{"compound": "geminal-silanol-terminated α-quartz SiO2(0001) (9.7 OH nm⁻²)", "system": "etch step (*O)2SiF2 + HCl(g) + H2O(g) → (*O)SiClF2 + *OH + H2O(g) (HCl breaking the Si-O back bond, with H2O as the proton's relay), in-plane cell area of 1.44 nm²", "method": "rev-vdW-DF2//r²SCAN+rVV10", "remark": "not checked against measurements", "reaction energy (from the separated reactants to the separated products) [eV]": 0.67, "reaction energy (from the separated reactants to the separated products, at the best site found) [eV]": 0.22, "reaction energy (from the separated reactants to the adsorbed products, before desorption) [eV]": 0.12}
{"compound": "P21/c ZrO2 with 9.38% of the cations replaced by Ca, charge-balanced by O vacancies at 4.69% site concentration", "system": "σ = 0, single SQS configuration, Zr29Ca3O61", "method": "r²SCAN", "remark": "not checked against measurements", "shortest edge of the pseudocubic cell [Å]": 5.192, "middle edge of the pseudocubic cell [Å]": 5.212, "longest edge of the pseudocubic cell [Å]": 5.349}
{"compound": "an isolated pair of neutral O and Pt atoms", "system": "lowest electronic state found, relative to the separate atoms", "method": "scalar-relativistic Hartree-Fock", "remark": "not checked against measurements", "interaction energy (0.5 Å apart) [eV]": 939.0, "interaction energy (0.6 Å apart) [eV]": 508.8, "interaction energy (0.7 Å apart) [eV]": 281.5}
{"compound": "clean GaN(10-10) surface with one substitutional indium atom at the nearest like top-layer site not directly bonded to the reacting site", "system": "reaction Ga(CH3)3(g) → Ga(CH3)2* + CH3* (dissociative adsorption; Ga(CH3)2 goes to the N atom and CH3 to the Ga atom) at two bonded surface atoms (bare Ga and bare N), surface supercell of 1.32 nm²", "method": "RPBE//r²SCAN+rVV10", "remark": "not checked against measurements", "adsorption energy before reaction (negative if bound) [eV]": -0.22, "reaction energy (from the separated reactants to the product) [eV]": -1.11}
{"compound": "GaSb", "system": "point defect Si_Ga, defect charge +1, carrier-phonon scattering not included", "method": "HSE06 (partly with r²SCAN force constants) + T-matrix and Boltzmann transport", "remark": "the same calculation in r2SCAN missed its lab check on dopants that give free carriers; the defect's scattering is probably a little low", "lattice thermal conductivity at 300 K (1e17 defects/cm³) [W/(m K)]": 40.8, "lattice thermal conductivity at 300 K (1e18 defects/cm³) [W/(m K)]": 40.7, "lattice thermal conductivity at 300 K (1e19 defects/cm³) [W/(m K)]": 40.0, "lattice thermal conductivity at 300 K (1e20 defects/cm³) [W/(m K)]": 34.8, "lattice thermal conductivity at 300 K (1e21 defects/cm³) [W/(m K)]": 20.7}
{"compound": "CH3NCH2 on Al/Ir-terminated IrAl(110)", "method": "detailed balance with unit sticking on RPBE//rev-vdW-DF2", "remark": "the same calculation in rev-vdW-DF2 missed its lab check on binding energies", "log10 of the desorption rate constant in s⁻¹ (200 °C)": 12.2, "log10 of the desorption rate constant in s⁻¹ (300 °C)": 13.2, "log10 of the desorption rate constant in s⁻¹ (400 °C)": 13.9}
{"compound": "CCHCHC(C)O* dissociation to CCHCHCC* + O* at the (211) surface of iridium", "method": "harmonic transition-state theory on optB88-vdW//rev-vdW-DF2", "remark": "the same calculation in rev-vdW-DF2 missed its lab check on barriers; the barrier may be far too high, as the path may not begin at the reactant's lowest pose", "log10 of the forward rate constant in s⁻¹ (200 °C)": -1.3, "log10 of the forward rate constant in s⁻¹ (300 °C)": 1.3, "log10 of the forward rate constant in s⁻¹ (400 °C)": 3.1, "log10 of the backward rate constant in s⁻¹ (300 °C, per site at unit coverages)": -1.1}
{"compound": "Sc-doped orthorhombic Pbcn HfO2 with 6.25% of cation sites doped and charge-compensating O vacancies on 1.56% of O sites", "system": "σ = 0, single SQS configuration, Hf30Sc2O63", "method": "r²SCAN", "remark": "not checked against measurements", "energy relative to the polar Pca21 phase [meV per formula unit]": 40.4}
{"compound": "a-InGaZnO4", "system": "In atom (bonded to 5 O; to 4 O without the defect; 2.63 Å from the defect) at interstitial H (charge -1; as H on metal; nearest metals Zn at 1.8 Å, In at 1.8 Å, In at 2.6 Å, In at 3.2 Å and Ga at 3.3 Å)", "method": "r²SCAN", "remark": "such values missed their lab check, which had only other elements; a learned potential made the glass; usually not the lowest form at this charge; includes a lasting rearrangement of the glass", "quadrupole coupling C_Q of ¹¹⁵In [MHz]": -260, "field-gradient asymmetry η": 0.47}
{"compound": "NbSi2", "space_group": "P6222, #180", "system": "substitutional Si on the Nb sublattice paired with a single Nb vacancy", "method": "r²SCAN + transition-state theory with r²SCAN vibrations", "remark": "this method missed its lab check on diffusion in compounds; a lower path may exist", "log10 of the defect's own diffusion coefficient in cm²/s at 300 °C (along c)": -36.4}
{"compound": "pristine W(110)", "system": "MoCl5 adsorbed on a full inhibitor layer of C6H6 (bound by C6H6 → C6H5* + ½ H2; 2.7 per nm²), cell footprint 1.48 nm², gas pressure set to 10 Pa", "method": "transition-state theory on r²SCAN+rVV10", "remark": "not checked against measurements; each molecule is taken to wait as the bound ion; it binds more strongly between the inhibitors; the adsorbed precursor is ionized, so this holds only at about one per cell; with estimated vibrations", "log10 of the equilibrium fractional coverage by the intact molecule, ignoring reactions (400 °C)": -0.4}
{"compound": "reaction Ru(cyclo[C(CH(CH2)(CH3))CHCHC(CH3)CHCH])* → Ru* + cyclo[C(CH(CH2)(CH3))CHCHC(CH3)CHCH]* on Ru(10-15)", "method": "RPBE//rev-vdW-DF2", "remark": "the barrier may be far too high, as the path may not begin at the reactant's lowest pose", "activation barrier from the adsorbed reactant [eV]": 1.14}
{"compound": "aqueous [ZrCl(OH)3(H2O)2]", "system": "octahedral, singlet", "method": "B3LYP-D4/C-PCM with 12 explicit outer waters", "mean bond length from Zr to Cl [Å]": 2.603, "mean bond length from Zr to hydroxide [Å]": 2.010, "mean bond length from Zr to water [Å]": 2.298, "number of hydrogen bonds donated to the outer waters": 6, "number of hydrogen bonds accepted from the outer waters": 5}
{"compound": "an O vacancy with added F near the interface of amorphous Al2O3 on amorphous InGaZnO4", "system": "1.5 Å into the amorphous InGaZnO4 from interface 1", "method": "r²SCAN", "remark": "one site in one model; shallow levels aren't counted", "stable charge across the gap of amorphous InGaZnO4 [e]": 1}
{"compound": "(110)-oriented silicon in which every top surface atom carries one H atom", "system": "etch step (*Si)(*SiH)2SiCl + HCl(g) → (*SiH)2SiCl2 + *SiH (HCl breaking the Si-Si back bond), in-plane cell area of 1.25 nm²", "method": "HSE06-D3(BJ)//r²SCAN+rVV10", "remark": "its k-points omit Γ, so the gap may be too wide", "calculated gap of the thin slab with its surface states (before the step) [eV]": 2.51, "highest occupied level of the slab (before the step, relative to vacuum) [eV]": -5.71, "lowest unoccupied level of the slab (before the step, relative to vacuum) [eV]": -3.20, "calculated gap of the thin slab with its surface states (at the transition state) [eV]": 2.09, "calculated gap of the thin slab with its surface states (with the products adsorbed) [eV]": 2.54}
{"compound": "Mo(110)-(2×1)-O (θ = 1/2, 3-fold hollow sites)", "system": "Cl atom (in Cl3Hf; bonded to Hf, and to 2 Mo of the surface) of the adsorbed product of the step HfCl4 → HfCl3* + Cl*, coverage 0.89 × 10¹⁴ cm⁻²", "method": "PBEsol ΔSCF on r²SCAN+rVV10 geometries", "remark": "not checked against measurements; the product may have lower forms", "core-level Cl 2p3/2 binding-energy shift (relative to Cl bonded to Hf in gaseous HfCl4, after adding the adsorbate-free surface's work function) [eV]": -2.13}